Simulation summary

Formula  Symmetry  Case  Method  Result
trigonal In3Ga5Se5S3  P3m1  (0001) biaxial strain, ε = +0.75%  rVV10  strain-induced change in total energy 0.833 meV atom⁻¹; mean in-plane normal stress in the tension-positive convention 0.668 GPa
hexagonal TiNiGa  P-62m  (10-10) biaxial strain, ε = -0.5%  MACE-MPA-0 (machine-learned potential)  strain-induced change in total energy 0.434 meV atom⁻¹; mean in-plane normal stress in the tension-positive convention -1.010 GPa
1T-HfSe2  -  +1.6% strain along [1-100], no Poisson relaxation  PET-MAD-S 1.6+D3(BJ) (machine-learned potential)  strain-induced change in total energy 2.247 meV atom⁻¹; σ_uniaxial (tensile > 0) 1.778 GPa
trigonal Pb2SnSSe2  P-3m1  (10-10) biaxial strain, ε = -2%  HISS  strain-induced change in total energy 6.806 meV atom⁻¹; mean in-plane normal stress in the tension-positive convention -1.996 GPa
rhombohedral ordered Cd0.6Mg0.4Se  R3m  under +3.6% shear between [1-100] and [11-20]  r²SCAN  strain-induced change in total energy 2.106 meV atom⁻¹; σ_shear 0.674 GPa
monoclinic In3AsS3  Cm  +3% strain applied along the [001] axis  r²SCAN+D4  strain-induced change in total energy 3.786 meV atom⁻¹; σ_uniaxial (tensile > 0) 1.469 GPa
orthorhombic Cs2P2SO5  Imm2  (001) biaxial strain, ε = -1%  PET-OMat-S (machine-learned potential)  strain-induced change in total energy 0.443 meV atom⁻¹; mean in-plane normal stress in the tension-positive convention -0.288 GPa
CuPt-ordered Ga2PAs  R3m  +0.5% biaxial strain in the (0001) plane  GFN1-xTB (tight binding)  strain-induced change in total energy 0.450 meV atom⁻¹; mean in-plane normal stress in the tension-positive convention 0.639 GPa
tetragonal Cd2ZnSeTe2  I-4m2  under +1.2% shear between [001] and [100]  GGA-PBEsol  strain-induced change in total energy 0.318 meV atom⁻¹; σ_shear 0.283 GPa
rock-salt SrSe  -  (001) biaxial strain, ε = -1.2%  AM05  strain-induced change in total energy 2.967 meV atom⁻¹; mean in-plane normal stress in the tension-positive convention -1.445 GPa
tetragonal AlBN2  P-4m2  under +1.5% shear between [100] and [001]  PET-MAD-S 1.6 (machine-learned potential)  strain-induced change in total energy 1.266 meV atom⁻¹; σ_shear 3.351 GPa
Pb5SnS4Se2  P-3m1  +2.4% biaxial strain in the (11-20) plane  GGA-PBEsol  strain-induced change in total energy 8.125 meV atom⁻¹; mean in-plane normal stress in the tension-positive convention 2.146 GPa